{"compound": "V₇Rh", "space_group": "Im3̄m, cubic", "method": "WC", "density of states within about 0.2 eV of the Fermi level [states/eV per atom]": 1.239}
{"compound": "Mg₂PtAg", "space_group": "Cmmm, orthorhombic", "method": "GGA-PBEsol", "remark": "doubtful: it relaxed to a cell whose proportions differ from the given one's by over 8%", "density of states within about 0.2 eV of the Fermi level [states/eV per atom]": 0.303, "mean Fermi velocity [10⁵ m/s]": 9.289, "shear modulus (Hill average) [GPa]": 30.38, "Young's modulus (Hill average) [GPa]": 82.89, "Drude plasma energy (mean over directions) [eV]": 6.995, "Drude plasma energy (in the basal plane) [eV]": 7.706}
{"compound": "TiTaZn2", "space_group": "P4/mmm", "method": "GGA-PBEsol", "density of states within about 0.2 eV of the Fermi level [states/eV per atom]": 0.795, "mean Fermi velocity [10⁵ m/s]": 3.452, "spin polarisation near the Fermi level [%]": -3.70, "shear modulus (Hill average) [GPa]": 70.57, "Young's modulus (Hill average) [GPa]": 182.5, "elastic constant C11 [GPa]": 220.7}
{"compound": "CoRu₃Ni₄", "space_group": "P4/mmm, tetragonal", "system": "lattice fixed to that of CoPt₃Ni₄", "method": "TASK", "density of states within about 0.2 eV of the Fermi level [states/eV per atom]": 1.438, "spin polarisation near the Fermi level [%]": -23.29, "largest spin moment on one atom [μB]": 2.144}
{"compound": "WCoP", "space_group": "P6̄2m, hexagonal", "method": "SOGGA", "density of states within about 0.2 eV of the Fermi level [states/eV per atom]": 0.662}
{"compound": "NiSn₄", "space_group": "I4/mmm, tetragonal", "system": "+2.4% (001) biaxial strain, out-of-plane dimension fixed", "method": "GGA-PBEsol", "density of states within about 0.2 eV of the Fermi level [states/eV per atom]": 0.522, "energy relative to the unstrained cell [meV/atom]": 12.92, "mean in-plane stress, positive in tension [GPa]": 3.510}
{"compound": "MoPt2-type VPt2", "space_group": "Immm", "method": "vdW-DF-cx", "density of states within about 0.2 eV of the Fermi level [states/eV per atom]": 0.682, "mean Fermi velocity [10⁵ m/s]": 4.653}
{"compound": "ZrRuAl", "space_group": "P6̄2m, hexagonal", "method": "WC", "density of states within about 0.2 eV of the Fermi level [states/eV per atom]": 0.750}
{"compound": "BaSbAs", "space_group": "Amm2, orthorhombic", "system": "pressure: 4.5 GPa", "method": "HSE", "remark": "doubtful", "density of states within about 0.2 eV of the Fermi level [states/eV per atom]": 0.299}
{"compound": "CaHf₂Pt₃", "space_group": "P4/mmm, tetragonal", "method": "OFR2", "density of states within about 0.2 eV of the Fermi level [states/eV per atom]": 0.582}
{"compound": "Ba₂Zn₄Bi₃P", "space_group": "C222, orthorhombic", "method": "optB88-vdW", "remark": "doubtful", "density of states within about 0.2 eV of the Fermi level [states/eV per atom]": 0.247}
{"compound": "Ti₂Se", "space_group": "P6₃/mmc, hexagonal", "system": "-2.4% equibiaxial strain in (0001)", "method": "LAK", "density of states within about 0.2 eV of the Fermi level [states/eV per atom]": 0.553, "energy relative to the unstrained cell [meV/atom]": 11.64, "mean in-plane stress, positive in tension [GPa]": -4.831}
{"compound": "Ni₂GaSb", "space_group": "P6̄m2, hexagonal", "system": "lattice fixed to that of Ni₂SnSb", "method": "WC", "density of states within about 0.2 eV of the Fermi level [states/eV per atom]": 0.593, "mean Fermi velocity [10⁵ m/s]": 5.874}
{"compound": "TaMo", "space_group": "Cmme, orthorhombic", "method": "MS-PBEl", "density of states within about 0.2 eV of the Fermi level [states/eV per atom]": 0.666, "mean Fermi velocity [10⁵ m/s]": 6.075}
{"compound": "Lu₂SnN", "space_group": "R3̄m, rhombohedral", "method": "r²SCAN", "density of states within about 0.2 eV of the Fermi level [states/eV per atom]": 0.237, "mean Fermi velocity [10⁵ m/s]": 6.669, "Drude plasma energy (mean over directions) [eV]": 4.162, "Drude plasma energy (in the basal plane) [eV]": 4.830, "resistivity times mean free path, ρλ (mean over directions) [10⁻¹⁶ Ω m²]": 21.43, "resistivity times mean free path, ρλ (in the basal plane) [10⁻¹⁶ Ω m²]": 16.39}
{"compound": "IrCu2Al", "space_group": "I4/mmm", "system": "on the lattice of NiCu2Al", "method": "GGA-PBEsol", "density of states within about 0.2 eV of the Fermi level [states/eV per atom]": 0.475, "mean Fermi velocity [10⁵ m/s]": 5.420, "Drude plasma energy (mean over directions) [eV]": 6.146, "Drude plasma energy (in the basal plane) [eV]": 5.902, "Drude plasma energy (along c) [eV]": 6.608, "resistivity times mean free path, ρλ (mean over directions) [10⁻¹⁶ Ω m²]": 8.227}